Computed values

HSE06 gives In2BiSe [R-3m] an atomic volume of 27.7 Å³ per atom. HSE06 predicts that tetragonal VPd2Au [P4/mmm] ([100] axis strained uniaxially by +0.75%) has an atomic volume of 15.0 Å³ per atom. PBEsol predicts that tetragonal SrCaAg2 [P4/mmm] has an atomic volume of 26.2 Å³ per atom. Stillinger-Weber (force field) predicts that Cd4ZnS4Se [R3m] has an atomic volume of 24.4 Å³ per atom. r²SCAN predicts that InAlN2 [R-3m] (+1.2% biaxial strain in the (0001) plane) has an atomic volume of 10.6 Å³ per atom. PBEsol gives Li6ZrSn [Amm2] an atomic volume of 19.1 Å³ per atom. r²SCAN gives orthorhombic Ca2SnSe4 [Pbam] an atomic volume of 26.3 Å³ per atom. r²SCAN predicts that tetragonal CrRh2Sn [I4/mmm] has an atomic volume of 15.1 Å³ per atom.